DFT results

ilmenite cadmium metastannate (R-3), +2.4% equibiaxial strain in (10-10) by PBEsol => calculated Eg (direct) 1.008 eV; vs lab value: unstrained CdSnO3 (ilmenite, R-3): band gap 3.07 eV
Al2GaIn3N6 (P3m1), +1.2% equibiaxial strain in (0001) by AM05 => calculated Eg (direct) 0.578 eV
SrSiO3 (P212121) by HSE06 => calculated Eg (direct) 6.609 eV
WO3 (Pbcn), -0.5% uniaxial strain along [100] by DSH => calculated Eg (direct) 3.492 eV; vs lab value: unstrained WO3 (P21/c): smallest direct gap 3.5 eV (direct optical gap, photoelectrochemical)
Cd6S5Te (Cm) by HISS => calculated Eg (direct) 1.503 eV
inverse perovskite Ca3OSn by r²SCAN+D3(BJ) (remark: doubtful: the gap is so narrow that the bands may be crossed or inverted) => calculated Eg (direct) 0.114 eV
AgF2K (P63/mmc) by DD-PBE0 => calculated Eg (direct) 6.394 eV
Sc2S3 (R-3), at 1 GPa by SCAN+rVV10 => calculated Eg (direct) 2.112 eV; vs lab value: Sc2S3 (Fddd) at ambient pressure: band gap 2.8 eV
AlF6Y (Fm-3m), +1.5% equibiaxial strain in (001) by BLYP => calculated Eg (direct) 7.127 eV
AlAs2Ga2P (P3m1), (0001) plane strained biaxially by +1.5%, remaining dimensions unchanged by GW (G0W0@r²SCAN) => calculated Eg (direct) 1.988 eV
HfPtS2Se2 (C2/m) by vdW-DF-cx => calculated Eg (direct) 0.546 eV
O6PtSrTe (P312) by r²SCANh+SOC => calculated Eg (direct) 3.561 eV
ordered In0.5Ga0.5S0.5Se0.5 (P63mc), [1-100], [0001] shear strain component = +1.5% by r2SCAN => calculated Eg (direct) 1.206 eV
In2AlNP2 (I-4m2) by HISS => calculated Eg (direct) 1.202 eV, hole effective mass mh* harmonically averaged over directions 0.293 mₑ
ordered Mg0.75Hg0.25Te (Pm), at the lattice parameters of Cd3HgTe4 by HSE03 => calculated Eg (direct) 1.589 eV
ordered Cd0.5Hg0.5C2N2Se1.5S0.5 (P1) by evGW0@r²SCAN => calculated Eg (direct) 4.646 eV